{"compound": "Si vacancy with added H near the interface of SiO2 on Si(001) (model 3)", "system": "depth in Si = 3.4 Å, relative to interface 1", "method": "DFT-HSE06", "remark": "one site in one model; this method missed its lab check", "29Si isotropic hyperfine interaction at the main spin-bearing atom, charge state 0 [MHz]": -298.8}
{"compound": "interstitial H near the interface of SiO2 on Si0.75Ge0.25(110) strained to Si", "system": "0.1 Å into the Si0.75Ge0.25 from interface 2, bonded to 1 O at charge +1, bonded to 1 Si at charge -1", "method": "DFT-HSE06", "remark": "one site in one model; this method missed its lab check", "29Si isotropic hyperfine interaction at the main spin-bearing atom, charge state 0 [MHz]": -266.2}
{"compound": "O vacancy near the interface of SiO2 on 4H-SiC, polar (0001)/(000-1) faces", "system": "0.7 Å into the amorphous SiO2 from interface 2, the C face, (000-1), of 4H-SiC against SiO2, at a site bonded to 1 C + 1 Si", "method": "DFT-HSE06", "remark": "one site in one model; this method missed its lab check", "29Si isotropic hyperfine interaction at the main spin-bearing atom, charge state -1 [MHz]": -1210.4}